compound & space group & functional & formation energy [eV per atom] \\
\hline
monoclinic Sr$_2$(CN$_2$)Cl$_2$ & No. 12 & r2SCAN & -1.82 \\